DFT results

With DFT-r2SCAN, we obtain for Rb$_{3}$Bi$_{2}$P$_{3}$O$_{12}$ (space group C2/c) a density of 4.85 g/cm^3, a decomposition energy (negative if stable) of 49 meV/atom and a cohesive energy E$_{c}$ of 4.74 eV/atom.
With DFT-r2SCAN, we obtain for WC-type hafnium monosulfide a density of 10.21 g/cm^3, a cohesive energy E$_{c}$ of 6.35 eV/atom and a DOS at the Fermi level of 0.057 per eV per atom.
With r2SCAN+U, we obtain for Cr$_{3}$Tl$_{2}$O$_{12}$ (space group Pbcn) a density of 5.06 g/cm^3 and a decomposition energy (negative if stable) of 12 meV/atom.
With DFT-r2SCAN, we obtain for TaSbO$_{5}$ (space group Cc) a density of 7.70 g/cm^3, a decomposition energy (negative if stable) of -17 meV/atom and a cohesive energy E$_{c}$ of 5.76 eV/atom.